First-principles data

We ran HSE06 on r2SCAN geometries on an O atom (bonded to 1 In, 1 Ga and 1 Zn; 3.19 Å from the defect) at interstitial H (charge -1; as H on metal; nearest metals In at 1.8 Å, In at 2.0 Å, Ga at 3.0 Å, Ga at 3.0 Å and In at 3.1 Å) in amorphous InGaZnO4 (remark: such values missed their lab check; a learned potential made the glass; usually not the lowest form at this charge; includes a lasting rearrangement of the glass) and found that its C_Q(¹⁷O) is 4.06 MHz. When an O atom (bonded to 2 In and 1 Ga; 2.75 Å from the defect) at an O vacancy holding one H (charge +1; as H on metal; the missing O was bonded to 2 Ga and 1 Zn; nearest metals Ga at 1.8 Å, Zn at 1.9 Å, Ga at 2.6 Å, Ga at 2.7 Å and Ga at 3.7 Å) in amorphous mixed oxide of indium, gallium and zinc in the atomic proportions 2:1:1 is calculated with LAK on r2SCAN geometries (remark: such values missed their lab check; a learned potential made the glass), the C_Q(¹⁷O) is 4.91 MHz. When an O atom (bonded to 1 In, 1 Ga and 2 Zn; 3.20 Å from the defect) at an O vacancy holding two H (charge +2; as one H on metal and a hydroxyl; the missing O was bonded to 3 In and 1 Ga; nearest metals Ga at 1.8 Å, In at 2.3 Å, In at 2.3 Å, In at 2.3 Å and In at 3.5 Å) in amorphous In-Ga-Zn oxide (In:Ga:Zn = 5:1:3) is calculated with r2SCAN meta-GGA (remark: such values missed their lab check; a learned potential made the glass), the C_Q(¹⁷O) is 3.14 MHz and the asymmetry ηQ of the quadrupole coupling tensor is 0.06. When an O atom (of a hydroxyl; neighbours Zn at 2.05 Å (which has 4 O), Zn at 2.06 Å (5 O), In at 2.18 Å (6 O); H at 0.999 Å; 1.0 Å from the defect) at interstitial H (charge -1; as a hydroxyl; nearest metals Zn at 2.4 Å, Zn at 2.5 Å, Zn at 2.5 Å, Ga at 2.7 Å and In at 2.8 Å) in amorphous In-Ga-Zn oxide (In:Ga:Zn = 5:1:6) is calculated with HSE06 on r2SCAN geometries (remark: such values missed their lab check; a learned potential made the glass; it may ionize in a larger cell; metals trap two of the electrons, and in HSE06 such forms are almost never as stable as charge +1; includes a lasting rearrangement of the glass), the C_Q(¹⁷O) is 4.07 MHz and the asymmetry ηQ of the quadrupole coupling tensor is 0.66.